Ag2ZnGeSe2Te2 [C2] / DFT (PBEsol) / softest optical mode frequency at q = 0 (negative if unstable) 34.45 cm-1
trigonal Hg2PdY3 [P-3m1, No. 164] / DFT-LDA / density of electronic states g(E) within roughly 0.2 eV on either side of the Fermi level 0.604 states/eV per atom
trigonal Cu2NaKSe2 [P-3m1, No. 164] / DFT (r2SCAN) / theoretical electronic band gap 0.6 eV
LuMn2Sb2 [P-3m1] / MACE-MPA-0 (machine-learned potential) / Hill shear modulus 13.33 GPa / Young's modulus (Voigt–Reuss–Hill average) 36.85 GPa / Poisson's ratio from the Hill-averaged bulk and shear moduli 0.382 / v_L (polycrystal) 3.036 km/s / transverse wave speed c_T in a polycrystalline solid 1.326 km/s / elastic-constant Debye temperature T_D 156.4 K
monoclinic Sb2Se2BrCl [Cm, No. 8] / DFT-LDA / m_e* 0.38 m0
hexagonal MgBa3O4 [P6_3/mmc, No. 194] / PET-OMat-S (machine-learned potential) (remark: doubtful: the cell and its end members may not have kept one structure) / mixing energy relative to BaO and MgO in the P63/mmc structure 318.6 meV atom⁻¹
rhombohedral SnCdRb2Cl6 [R-3, No. 148] / DFT (r2SCAN) / volume per atom 30 Å³ per atom
Co7Al [Fm-3m] / hybrid DFT (HSE06) (remark: without LO-TO splitting) / maximum zone-center phonon frequency (no LO-TO splitting) 345 cm-1